First-principles data

tungsten disulfide, tungsten recoil atom, 2H polytype, bonded to 6 S, 150-atom cell at 0 K, at r2SCAN+rVV10's lattice, kicked about 3° off [-1010], 38° from pointing at a bonded neighbour, on a line that passes 1.5 Å from the S atom 1.9 Å ahead, one trajectory after a recoil of 32.6 eV / r²SCAN molecular dynamics (remark: may be off, as a trajectory didn't conserve energy well) / E_pot(t = 1060.04 fs) − E_pot(perfect crystal): 17.62 eV
GaInAs2, arsenic recoil atom, CuAu-ordered zinc blende structure, bonded to 2 Ga and 2 In, 144-atom cell at 0 K, kicked along [1 -0.47 -0.69], 56° from pointing at a bonded neighbour, on a line that passes 1.2 Å from the In atom 4.8 Å ahead, one trajectory after a recoil of 13.1 eV / r²SCAN molecular dynamics / E_pot(t = 6.9 fs) − E_pot(perfect crystal): 0.61 eV / E_pot(t = 8.88 fs) − E_pot(perfect crystal): 0.92 eV / E_pot(t = 12.93 fs) − E_pot(perfect crystal): 1.62 eV / E_pot(t = 19.25 fs) − E_pot(perfect crystal): 2.55 eV / E_pot(t = 28.09 fs) − E_pot(perfect crystal): 3.23 eV / E_pot(t = 39.73 fs) − E_pot(perfect crystal): 4.38 eV
disilicon dinitride oxide, silicon recoil atom, sinoite structure, axes c < b < a, bonded to 3 N and 1 O, 200-atom cell at 0 K, kicked about 3° off the line of one of its bonds, away from that neighbour, 68° from pointing at a bonded neighbour, 81° from the c axis, on a line that passes 1.6 Å from the N atom 0.7 Å ahead, one trajectory after a recoil of 42.8 eV / r²SCAN molecular dynamics / E_pot(t = 3.28 fs) − E_pot(perfect crystal): 3.08 eV / E_pot(t = 5.29 fs) − E_pot(perfect crystal): 5.14 eV / E_pot(t = 7.35 fs) − E_pot(perfect crystal): 6.89 eV / E_pot(t = 10.92 fs) − E_pot(perfect crystal): 10.14 eV / E_pot(t = 16.25 fs) − E_pot(perfect crystal): 14.54 eV / E_pot(t = 24.68 fs) − E_pot(perfect crystal): 18.64 eV
aluminum fluoride, fluorine recoil atom, α-AlF3 structure, bonded to 2 Al, 176-atom cell at 0 K, kicked along [0.76 0.24 -1 0.91], 28° from pointing at a bonded neighbour, on a line that passes 0.7 Å from the F atom 5.0 Å ahead, one trajectory after a recoil of 46.9 eV / r2SCAN (remark: not checked against measurements) / highest potential energy of any trajectory frame, referenced to the ideal crystal: 30.54 eV
MoS2, recoiling S atom, 2H polytype, bonded to 3 Mo, 150-atom cell at 0 K, at r2SCAN+rVV10's lattice, kicked along [-0.11 -0.89 1 -0.55], 104° from pointing at a bonded neighbour, on a line that passes 1.1 Å from the S atom 4.7 Å ahead, one trajectory after a recoil of 14.3 eV / r2SCAN (remark: not checked against measurements) / highest potential energy of any trajectory frame, referenced to the ideal crystal: 11.22 eV
aluminum antimonide (F-43m), antimony recoil atom, bonded to 4 Al, 144-atom cell at 0 K, kicked along [-0.08 -1 -0.75], 33° from pointing at a bonded neighbour, on a line that passes 0.7 Å from the Sb atom 4.3 Å ahead, one trajectory after a recoil of 24.8 eV / RPBE on r²SCAN geometries (remark: not checked against measurements) / highest potential energy of any trajectory frame, referenced to the ideal crystal: 16.92 eV
aluminum nitride (P6_3mc), aluminum recoil atom, wurtzite structure, bonded to 4 N, 192-atom cell at 0 K, kicked about 3° off [000-1], 69° from pointing at a bonded neighbour, on a line that passes 0.2 Å from the N atom 3.1 Å ahead, one trajectory after a recoil of 106 eV / HSE06 on r²SCAN geometries (remark: not checked against measurements) / highest potential energy of any trajectory frame, referenced to the ideal crystal: 71.38 eV
HfO2, recoiling O atom, monoclinic baddeleyite structure, axes a < b < c, β = 99°, bonded to 3 Hf, 192-atom cell at 0 K, kicked along [0.28 -0.91 -1], 45° from pointing at a bonded neighbour, on a line that passes 0.3 Å from the O atom 2.5 Å ahead, one trajectory after a recoil of 39.1 eV / r²SCAN molecular dynamics (remark: the pseudopotentials are a few % off in the closest collision) / E_pot(t = 314.31 fs) − E_pot(perfect crystal): 16.10 eV / E_pot(t = 468.05 fs) − E_pot(perfect crystal): 13.45 eV
AlAs (F-43m), recoiling Al atom, bonded to 4 As, 144-atom cell at 0 K, kicked about 3° off [-1-1-1], 68° from pointing at a bonded neighbour, on a line that passes 2.1 Å from the As atom 4.2 Å ahead, one trajectory after a recoil of 9.09 eV / HSE06 on r²SCAN geometries (remark: not checked against measurements) / highest potential energy of any trajectory frame, referenced to the ideal crystal: 7.99 eV
GaN (P63mc), recoiling N atom, wurtzite structure, bonded to 4 Ga, 192-atom cell at 0 K, kicked about 3° off [000-1], 3° from pointing at a bonded neighbour, on a line that passes 0.1 Å from the Ga atom 1.9 Å ahead, one trajectory after a recoil of 74 eV / r2SCAN (remark: not checked against measurements; the pseudopotentials are a few % off in the closest collision) / highest potential energy of any trajectory frame, referenced to the ideal crystal: 61.40 eV
boron nitride (F-43m), boron recoil atom, bonded to 4 N, 184-atom cell at 0 K, kicked along [-1 -0.72 0.65], 11° from pointing at a bonded neighbour, on a line that passes 0.3 Å from the N atom 1.5 Å ahead, one trajectory after a recoil of 35.7 eV / r²SCAN molecular dynamics / E_pot(t = 2.23 fs) − E_pot(perfect crystal): 8.83 eV / E_pot(t = 3.15 fs) − E_pot(perfect crystal): 18.65 eV / E_pot(t = 4.73 fs) − E_pot(perfect crystal): 15.32 eV / E_pot(t = 6.76 fs) − E_pot(perfect crystal): 10.02 eV / E_pot(t = 10.13 fs) − E_pot(perfect crystal): 17.93 eV / E_pot(t = 15.3 fs) − E_pot(perfect crystal): 26.73 eV